First-principles data

Formula, Symmetry, System, Functional, Remark, Result
Y-substituted polar orthorhombic HfO2 with Y on 12.5% of cation sites and 3.12% of the O sites vacant to compensate it, -, "(111) film at 0% biaxial strain, one quasi-random Hf28Y4O62 cell", r2SCAN+rVV10, -, density 9.708 g/cm³; effective polar phonon frequency 289 cm-1
Hf0.5Zr0.5O2:Mg (6.25 cat%) in the monoclinic P21/c phase with compensating V_O on 3.12% of sites, -, "clamped to the polar phase's (001) plane at 0% biaxial strain, in its own lowest orientation, one quasi-random Hf15Zr15Mg2O62 cell", r2SCAN+rVV10, -, density 7.680 g/cm³; effective polar phonon frequency 350 cm-1
solid Al(iPr-guan)3, -, "molecular crystal, space group P-1, 2 formula units per primitive cell, hypothetical packing copied from the In analogue", rev-vdW-DF2, -, density 1.111 g/cm³; lowest optical phonon wavenumber at Γ 25 cm-1
amorphous Ta4N5 (a-Ta4N5), -, without spin, PBEsol on rescaled r2SCAN cells, not checked against measurements; a learned potential made the glass, density 12.40 g/cm³
amorphous Cu50Zr50, -, -, DFT (r2SCAN), not checked against measurements; a learned potential made the glass, density 7.39 g/cm³; rough bulk modulus 120 GPa
w-ZnO with 4.17% La and 2.08% compensating vacancies on the cation sublattice, -, "stress-free, one quasi-random Zn45La2O48 cell", r2SCAN+rVV10, -, density 5.811 g/cm³; effective polar phonon frequency (perpendicular to c) 329 cm-1; effective polar phonon frequency (along c) 345 cm-1
amorphous Ta54C36N10, -, melt-quenched, DFT (PBEsol), some light atoms bonded to each other; one sample is partly crystalline; a learned potential made the glass, density 13.9 g/cm³
Sr/Ti co-substituted wurtzite AlN with cation-site fractions of 8.33% Sr and 8.33% Ti, -, "stress-free, one quasi-random Al40Sr4Ti4N48 cell", r2SCAN+rVV10, -, density 3.551 g/cm³; effective polar phonon frequency (perpendicular to c) 601 cm-1; effective polar phonon frequency (along c) 518 cm-1
ZrO2:Gd (12.5 cat%) in the monoclinic P21/c phase with compensating V_O on 3.12% of sites, -, "clamped to the polar phase's (001) plane at -2% biaxial strain, in its own lowest orientation, one quasi-random Zr28Gd4O62 cell", r2SCAN+rVV10, -, density 6.212 g/cm³; effective polar phonon frequency 350 cm-1
tetragonal (P42/nmc) Hf0.5Zr0.5O2 with Ba on 3.12% of the cation sites and compensating vacancies on 1.56% of the O sites, -, "clamped to the polar phase's (111) plane at 0% biaxial strain, in its own lowest orientation, one quasi-random Zr16Hf15BaO63 cell", r2SCAN+rVV10, "the tetragonal cell is distorted, and is tetragonal only on average", density 8.116 g/cm³; effective polar phonon frequency 239 cm-1
Pd2 Si1, "P-62m, hexagonal", "randomly placed Si vacancies, 3.2 per 100 lattice sites, or 10% of the Si sites", DFT (PBEsol), many defects may have changed form on relaxing, density 9.65 g/cm³; volume change from the perfect crystal with as many sites (uncertain by 0.5 points or more) -1.5 %
monoclinic (P21/c) HfO2 with Al on 6.25% of the cation sites and Nb on 6.25% of the cation sites, -, "clamped to the polar phase's (001) plane at +2% biaxial strain, in its own lowest orientation, one quasi-random Hf28Al2Nb2O64 cell", r2SCAN+rVV10, -, density 9.563 g/cm³; effective polar phonon frequency 339 cm-1
tetragonal-phase HfO2 with space group P42/nmc, -, "clamped to the polar phase's (001) plane at -1% biaxial strain, in its own lowest orientation", r2SCAN+rVV10, -, density 10.723 g/cm³; effective polar phonon frequency 170 cm-1
solid Ti(C18H24N2)(NMe2)2 (C18H24N2 has SMILES CC1(C)CC(C)(C)CC(c2ccc[n-]2)(c2ccc[n-]2)C1), -, "molecular crystal, space group P21/c, 4 formula units per primitive cell", rev-vdW-DF2, -, density 1.239 g/cm³; lattice constant along the unique axis 8.548 Å
tetragonal P42/nmc ZrO2 supercell with substitutional Ge clustered on adjacent positions making up 12.5% of the cation sublattice, -, "stress-free, Zr28Ge4O64 cell", r2SCAN+rVV10, -, density 6.042 g/cm³; effective polar phonon frequency 241 cm-1
vitreous MgSiO3, -, over 5 cells of 110 atoms, r2SCAN+rVV10, a learned potential made the glass, density 2.81 g/cm³
Hf0.5Zr0.5O2:Sr (3.12 cat%) in the monoclinic P21/c phase with compensating V_O on 1.56% of sites, -, "clamped to the polar phase's (001) plane at -3% biaxial strain, in its own lowest orientation, one quasi-random Zr16Hf15SrO63 cell", r2SCAN+rVV10, -, density 8.112 g/cm³; effective polar phonon frequency 364 cm-1
Hf0.5Zr0.5O2:Sc (6.25 cat%) in the monoclinic P21/c phase with compensating V_O on 1.56% of sites, -, "clamped to the polar phase's (001) plane at -1% biaxial strain, in its own lowest orientation, one quasi-random Hf15Zr15Sc2O63 cell", r2SCAN+rVV10, -, density 7.848 g/cm³; effective polar phonon frequency 360 cm-1
"tetragonal (P42/nmc) ZrO2 co-doped with Al on 3.12% and Sc on 3.12% of the cation sites, with compensating vacancies on 1.56% of the O sites", -, "stress-free, one quasi-random Zr30AlScO63 cell", r2SCAN+rVV10, -, density 5.950 g/cm³; effective polar phonon frequency 219 cm-1
Al3 Nb1, "I4/mmm, tetragonal", "randomly placed interstitial O atoms, D022 structure, 6.2 per 100 lattice sites", DFT (PBEsol), -, density 4.58 g/cm³; volume change from the perfect crystal with as many sites (uncertain by 0.5 points or more) 2.8 %
wurtzite AlN containing 33.3 at.% gadolinium relative to total cations, -, "(0001) film at -3% biaxial strain, one quasi-random Al32Gd16N48 cell", r2SCAN+rVV10, -, density 5.688 g/cm³; effective polar phonon frequency (perpendicular to c) 525 cm-1; effective polar phonon frequency (along c) 488 cm-1
solid C4H14N2Si2 (SMILES CN(C)N1[SiH2]CC[SiH2]1), -, "molecular crystal, space group P21/c, 4 formula units per primitive cell", rev-vdW-DF2, -, density 1.180 g/cm³; lattice constant along the unique axis 8.507 Å; lowest optical phonon wavenumber at Γ 38 cm-1
"tetragonal (P42/nmc) HfO2 with Al on 6.25% of the cation sites and compensating vacancies on 1.56% of the O sites, with the dopants filling adjacent cation planes in turn, normal to the polar phase's b axis", -, "stress-free, Hf30Al2O63 cell", r2SCAN+rVV10, -, density 10.142 g/cm³
C1 W1, "P-6m2, hexagonal", "randomly placed W vacancies, 11.8 per 100 lattice sites, or 24% of the W sites", DFT (PBEsol), some light atoms bonded to each other; not fully relaxed, density 12.6 g/cm³; volume change from the perfect crystal with as many sites (uncertain by 0.5 points or more) -2.3 %